{"formula": "Cl-modified (100) Si (2×1 reconstruction, starting termination of 1 OH + 1 H per dimer, OH on one side of the row only, 3.4 Cl-for-OH substitutions per nm²)", "case": "recoil ejection of Cl from the surface, outward normal impulse on an outermost chlorine atom bound to 1 surface silicon atom, recoil energy 5.035 eV, one trajectory in a 1.18 nm² simulation cell at 0 K", "xc": "r2SCAN molecular dynamics", "force pulling the Cl back (at 10.18 fs) [eV/Å]": 2.63, "force pulling the Cl back (at 22.53 fs) [eV/Å]": 2.33, "force pulling the Cl back (at 37.93 fs) [eV/Å]": 1.82, "force pulling the Cl back (at 55.53 fs) [eV/Å]": 1.07, "force pulling the Cl back (at 79.73 fs) [eV/Å]": 0.43, "force pulling the Cl back (at 108.33 fs) [eV/Å]": 0.19}
{"formula": "Cl-covered Si0.5Ge0.5(100)(2×1) (two Cl per dimer, one on each atom)", "case": "recoil ejection of Cl from the surface, outward normal impulse on an outermost chlorine atom bound to 1 surface germanium atom, recoil energy 4.012 eV, one trajectory in a 1.22 nm² simulation cell at 0 K", "xc": "r2SCAN molecular dynamics", "force pulling the Cl back (at 13.2 fs) [eV/Å]": 2.34, "force pulling the Cl back (at 25.19 fs) [eV/Å]": 1.98, "force pulling the Cl back (at 43.29 fs) [eV/Å]": 1.43, "force pulling the Cl back (at 66.33 fs) [eV/Å]": 0.66, "force pulling the Cl back (at 94.15 fs) [eV/Å]": 0.29}